When Sc17Zr18Re (space group C2) is calculated with DFT-PBEsol, the mass density is 5.34 g cm⁻³, the formation energy with respect to competing phases is 57 meV per atom and the DOS at the Fermi level is 1.33 per eV per atom. We ran DFT (r2SCAN) on an interstitial H atom in TiTaC2 (space group I41/amd) and found that its binding energy of a single interstitial H atom is -1.57 eV, its V(host + one H atom) − V(host) is 3.0 Å³ and its difference in total cell magnetic moment (with minus without one interstitial H atom) is 0.00 Bohr magnetons. We ran DFT (r2SCAN) on a (021)-oriented surface of Zn15Sn(CN2)16 (space group C2) and found that its surface energy is 0.34 J/m2. We ran r2SCAN+rVV10 on B3ON2F (space group Pnma) and found that its mass density is 2.40 g cm⁻³, its formation energy with respect to competing phases is 38 meV per atom and its cohesive energy Ec is 6.57 eV/atom. When NaYNiGa3 (space group I-4m2) is calculated with DFT (r2SCAN), the enthalpy of formation is -0.45 eV/atom. When Al7O9 (space group C2/m) is calculated with DFT (r2SCAN), the volume is 10.3 Å^3/atom. We ran hybrid DFT (HSE06) on In2Cr3O12 (space group P213) and found that its calculated Eg (direct) is 3.99 eV. When NiSiF6 (space group R-3) is calculated with r2SCAN+U, the modulus of rigidity (G) is 46 GPa and the Young's modulus is 103 GPa.